Simulation summary

DFT-PBEsol predicts that YLu<sub>2</sub>Au<sub>5</sub> in Amm2 has a ΔE<sub>f</sub> of -0.80 eV/atom. MACE-MPA-0 (machine-learned potential) predicts that HfCoAl<sub>2</sub> in Cmcm has a ΔE<sub>f</sub> of -0.56 eV/atom. DFT-r2SCAN predicts that IrNi3Cu2 in P-3m1 (remark: doubtful: it includes the strain energy of another functional's geometry) has a ΔE<sub>f</sub> of 0.05 eV/atom. DFT-PBEsol gives V<sub>2</sub>FePt<sub>3</sub> in Cmmm (remark: not the ground state) a ΔE<sub>f</sub> of -0.43 eV/atom. DFT-r2SCAN gives Mg<sub>4</sub>Cd<sub>6</sub>SeS<sub>3</sub>Te<sub>6</sub> in C2 a ΔE<sub>f</sub> of -0.83 eV/atom. MACE-MPA-0 (machine-learned potential) predicts that CsKCd2SbAs in P1 has a ΔE<sub>f</sub> of -0.41 eV/atom. r²SCAN+D3(BJ) gives a sheet of Sn2GeS2Se4 in C2/m (1 layer) a ΔE<sub>f</sub> of -0.31 eV/atom. DFT-PBEsol gives Ba<sub>2</sub>CuAgNi<sub>2</sub>F<sub>12</sub> in C2 a ΔE<sub>f</sub> of -2.28 eV/atom. SevenNet-0 (machine-learned potential) gives Zr<sub>4</sub>HF<sub>3</sub> in I-42m (remark: doubtful: it relaxed to a cell whose proportions differ from the given one's by over 8%) a ΔE<sub>f</sub> of -1.51 eV/atom. DFT-r2SCAN gives Pb<sub>3</sub>SnSe<sub>2</sub>Te<sub>2</sub> in Cm a ΔE<sub>f</sub> of -0.52 eV/atom. mBEEF gives Ti3Pd3Si2Ge in P-6 a ΔE<sub>f</sub> of -0.84 eV/atom. SOGGA predicts that ZrNiAuAl in P-3m1 (remark: doubtful: it includes the strain energy of another functional's geometry) has a ΔE<sub>f</sub> of -0.62 eV/atom. DFT-r2SCAN predicts that Ca3IrSn3 in C2/m has a ΔE<sub>f</sub> of -0.71 eV/atom. HSE06+D3(BJ) gives a free-standing 2D crystal of TaSnS<sub>4</sub> in P2<sub>1</sub>/m (1 layer) (remark: doubtful: it includes the strain energy of another functional's geometry) a ΔE<sub>f</sub> of -0.77 eV/atom. DFT-HSE06 predicts that Mg<sub>2</sub>CdZn<sub>2</sub>S<sub>5</sub> in I-4m2 has a ΔE<sub>f</sub> of -1.16 eV/atom. SG4 predicts that Pt<sub>3</sub>SeTe<sub>5</sub> in P31m (remark: doubtful: it includes the strain energy of another functional's geometry) has a ΔE<sub>f</sub> of -0.38 eV/atom. optPBE-vdW predicts that orthorhombic perovskite magnesium titanium trioxide in Pnma (remark: doubtful: it includes the strain energy of another functional's geometry) has a ΔE<sub>f</sub> of -3.14 eV/atom. In experiments on MgTiO3 (geikielite, rhombohedral, R-3), the formation enthalpy is -1573 kJ/mol, or -3.2601 eV/atom (298 K). rVV10 predicts that Ti<sub>6</sub>GeSi<sub>2</sub> in P-62m (remark: doubtful: it includes the strain energy of another functional's geometry) has a ΔE<sub>f</sub> of -0.56 eV/atom. DFT-HSE06 gives CsK<sub>2</sub>AsO<sub>4</sub> in I-42m a ΔE<sub>f</sub> of -1.73 eV/atom. DFT-r2SCAN predicts that zirconium titanate in Cm has a ΔE<sub>f</sub> of -3.51 eV/atom. Experiment gives ZrTiO4 (Pbcn) a formation enthalpy of -2024.1 kJ/mol, or -3.4964 eV/atom (298 K). SevenNet-0 (machine-learned potential) gives Y<sub>2</sub>HfTi<sub>3</sub>Rh<sub>6</sub> in I4mm a ΔE<sub>f</sub> of -0.85 eV/atom. DFT-PBEsol gives RbTeS<sub>2</sub> in P1 a ΔE<sub>f</sub> of -0.51 eV/atom. DFT-PBEsol gives Zr6Ni2Li3CuAl6 in P-6 a ΔE<sub>f</sub> of -0.33 eV/atom. r²SCAN+SOC predicts that Hf<sub>4</sub>RhCu in P4/mmm (remark: doubtful: it includes the strain energy of another functional's geometry) has a ΔE<sub>f</sub> of -0.40 eV/atom. DFT-r2SCAN gives TaPt in Pmma a ΔE<sub>f</sub> of -0.69 eV/atom. DFT-PBEsol gives LaFeIrSi<sub>2</sub> in I-4m2 a ΔE<sub>f</sub> of -0.88 eV/atom. DFT-HSE06 gives Ca<sub>4</sub>Zn<sub>2</sub>N<sub>2</sub>BiSb in I4/mmm (remark: doubtful: it includes the strain energy of another functional's geometry) a ΔE<sub>f</sub> of -0.73 eV/atom. LAK gives Li<sub>4</sub>HfTi<sub>3</sub>Rh<sub>4</sub>Pb<sub>4</sub> in P-43m a ΔE<sub>f</sub> of -0.38 eV/atom. r²SCAN+D3(BJ) predicts that AgAlSiTe4 in I-4 (remark: doubtful: it includes the strain energy of another functional's geometry) has a ΔE<sub>f</sub> of -0.27 eV/atom. r²SCAN+D3(BJ) gives GaAl<sub>2</sub>Se<sub>3</sub> in C2/m a ΔE<sub>f</sub> of -0.76 eV/atom. PET-OMAD-S+D3(BJ) (machine-learned potential) gives a free-standing 2D crystal of ZnSbI in Cmcm (1 layer) a ΔE<sub>f</sub> of -0.31 eV/atom. DFT (LDA) predicts that a sheet of SbAsO3 in P21/c (1 layer) (remark: doubtful: it includes the strain energy of another functional's geometry) has a ΔE<sub>f</sub> of -1.50 eV/atom.